DFT results

We ran vdW-DF-C09 on the (110) Sr3YZn4 surface (space group P4/mmm, tetragonal) (7.9 Å slab) (remark: doubtful: it includes the strain energy of another functional's geometry) and found that its E_surf is 1.08 J/m².
We ran PBEsol+DMFT on the (100) Co5Ta surface (space group Cmmm, orthorhombic) (3.6 Å slab) and found that its maximum long-time d-shell magnetic moment in the paramagnetic phase is 1.231 Bohr magnetons, its largest instantaneous d-shell magnetic moment is 1.746 Bohr magnetons and its quasi-particle mass in units of the bare band mass is 3.351.
We ran r2SCAN on the (11-20) SeTi surface (space group P-6m2, hexagonal) (11.8 Å slab) and found that its mean nearest-neighbour distance is 2.564 angstrom, its distance between the top and bottom atomic planes of the slab is 10.82 angstrom and its separation of the closest pair of atoms is 2.518 angstrom.
When neutral antisite Li on the Si sublattice in BaLi2SiTe4 (space group I-42m, tetragonal) (32 atoms per supercell) is calculated with LDA (remark: doubtful: the moment doesn't fit the electron count, so bands are partly filled on this k-mesh), the total magnetization of the cell is 1.427 Bohr magnetons and the largest single-site spin moment (m_max) is 0.094 Bohr magnetons.
We ran r2SCAN on a neutral vacancy on the Au sublattice (site 2 of 2) in AgAu6Mg (space group P-6m2, hexagonal) (24 atoms per supercell) and found that its average displacement of first-nearest-neighbor atoms away from the defect site is -0.049 angstrom and its largest displacement magnitude among host-lattice atoms is 0.102 angstrom.
When Co6HfSi6Zr2 (space group I4/mmm, tetragonal) is calculated with OFR2, the DOS near E_F (about ±0.4 eV) is 0.530 states/eV per atom.
We ran PBEsol on Sc at the Nb position in C40 NbSi2 (space group P6_222, hexagonal) (16.7% Sc substitution) and found that its DOS near E_F (about ±0.4 eV) is 0.279 states/eV per atom.
When PS3Zn (space group R-3, rhombohedral) is calculated with HSE06+D3, the atomic volume is 20.1 Å3/atom.
When the (10-10) CaLa2Te3 surface (space group P-3m1, trigonal) (11.7 Å slab) is calculated with r2SCAN, the E_surf is 0.98 J/m².
When the (010) AuBaSbTe3 surface (space group P2_1/m, monoclinic) (8.9 Å slab) is calculated with HSEsol, the E_vac − E_CBM is 3.54 eV.
When neutral antisite Pt on the B sublattice in B2BaPt8Sr (space group P6/mmm, hexagonal) (36 atoms per supercell) is calculated with r2SCAN, the average displacement of first-nearest-neighbor atoms away from the defect site is 0.339 angstrom and the largest displacement magnitude among host-lattice atoms is 0.441 angstrom.
When a 2D sheet of I6Mn2Pb (space group C2/m, monoclinic) (2-layer) is calculated with PBEsol+DMFT, the maximum long-time d-shell magnetic moment in the paramagnetic phase is 4.880 Bohr magnetons and the largest instantaneous d-shell magnetic moment is 4.892 Bohr magnetons.
We ran rVV10 on a sheet of SrPb2O2Cl2 (space group C2/m) (2 layers) and found that its VBM depth below vacuum is 6.10 eV.
We ran r2SCAN+SOC on the (100) IrSiSr surface (space group P4/nmm, tetragonal) (12.2 Å slab) and found that its E_surf is 1.18 J/m².
We ran PBEsol on W at the Zr position in Al5Ni2Zr (space group I4/mmm, tetragonal) (1 out of 5) and found that its substitution energy E_sub is 2.13 eV.
We ran LDA on Co3Ge3Ti2W (space group Amm2, orthorhombic) (remark: doubtful: it includes the strain energy of another functional's geometry) and found that its formation energy from the elements is -0.47 eV atom⁻¹.
When a neutral Hf vacancy in Mg3Hf2 (space group R-3m) (35-atom cell) is calculated with r2SCAN, the average displacement of first-nearest-neighbor atoms away from the defect site is 0.008 angstrom and the largest displacement magnitude among host-lattice atoms is 0.065 angstrom.
When a neutral vacancy on the Ni sublattice in AgCuNiSn (space group R-3m, rhombohedral) (32 atoms per supercell) is calculated with r2SCAN+rVV10, the DOS near E_F (about ±0.4 eV) is 0.388 states/eV per atom.
When a neutral vacancy on the Ru sublattice (14-fold site) in Ga4PtRu3 (space group R-3m, rhombohedral) (32-atom simulation cell, with respect to the elemental phases) is calculated with PET-MAD-S 1.6 (machine-learned potential), the formation enthalpy is 0.44 eV.
When Al10As3Ga2P5Sb4 (space group Cm, monoclinic) is calculated with HSE06, the calculated energy band gap is 0.18 eV.
We ran HSE06 on Cu4GaY (space group Cmmm, orthorhombic) and found that its DOS near E_F (about ±0.4 eV) is 0.362 states/eV per atom.
We ran r2SCAN on Au substituting for Ag (site 1 of 7) in NiAg11Sn4 (space group Pmm2) (1 in 22) and found that its substitution energy E_sub is -0.21 eV.
When ordered Ba0.5Sr0.5Cd2 (space group F-43m, cubic) is calculated with rMS-RPBEl (remark: doubtful: it includes the strain energy of another functional's geometry), the formation energy from the elements is -0.30 eV atom⁻¹.
We ran r2SCAN on Fe substituting for Co (site 3 of 3) in Co3Ni5Cu2 (space group P3m1) (16.7% Fe) and found that its DOS near E_F (about ±0.4 eV) is 0.895 states/eV per atom, its near-E_F spin polarization is -67.89 %, its total magnetization of the cell is 19.03 Bohr magnetons and its largest single-site spin moment (m_max) is 2.840 Bohr magnetons.
When the (101) Bi2CuTi4 surface (space group I4/mcm, tetragonal) (10.9 Å slab) is calculated with r2SCAN, the calculated energy band gap is 0.00 eV.
When a neutral vacancy on the Fe sublattice (site 1 of 4) in Co2Fe9Mn (space group P4/mmm, tetragonal) (24 atoms per supercell) is calculated with r2SCAN, the DOS near E_F (about ±0.4 eV) is 0.575 states/eV per atom, the near-E_F spin polarization is -53.25 %, the total magnetization of the cell is 60.56 Bohr magnetons and the largest single-site spin moment (m_max) is 3.492 Bohr magnetons.
We ran HSE06 on the (001) surface of Pt2Pd8Sn (space group C2/m) (17.8 Å film) and found that its WF is 4.94 eV.
When Ag2HgSnS2Se2 (space group Fmm2) is calculated with PBEsol, the polycrystalline shear modulus in the Voigt-Reuss-Hill approximation is 14.24 GPa, the Hill-averaged Young's modulus is 39.45 GPa and the ν_VRH is 0.385.
When Ti2WMoSe8 (space group Imm2) is calculated with TM, the DOS near E_F (about ±0.4 eV) is 0.285 states/eV per atom.
When Ga5AlN3Sb3 (space group Cm) is calculated with MACE-MPA-0 (machine-learned potential), the wavenumber of the lowest-lying optical phonon at the Brillouin zone centre (negative if imaginary) is 52.95 cm-1.
When the (100) surface of LiNbWO6 (space group P-421m) (7.0 Å film) is calculated with PBEsol, the VBM depth below vacuum is 7.70 eV.
When Zr substituting for W (site 1 of 3) in W5Mo2C7 (space group P-6m2) (6.67% Zr) is calculated with rMGGAC, the DOS near E_F (about ±0.4 eV) is 0.208 states/eV per atom.